Computed values

In2NSb (P3m1) (on the lattice of In2NAs) was studied in r²SCAN (remark: without LO-TO splitting), where its top optical phonon equals 561 cm⁻¹.
Within r2SCAN+SOC, NbRh₅ (Cmmm) ((001) in-plane biaxial strain of +2.4%, no out-of-plane cell relaxation) is found to have a density of states within about 0.2 eV of the Fermi level of 0.828 states/eV per atom, an energy relative to the unstrained cell of 29.48 meV/atom and a mean in-plane stress, positive in tension of 12.81 GPa.